Calculated properties

Calculations on a Cr atom occupying a La lattice site (Cr_La) in A-type lanthanum oxide (q = -1, S = 2, approximate C1 symmetry) with r²SCAN on HSE06 geometries yield a net spin on all the Cr atoms of 3.68 electrons, a net spin on all the La atoms of 0.07 electrons and a net spin on all the O atoms of 0.25 electrons.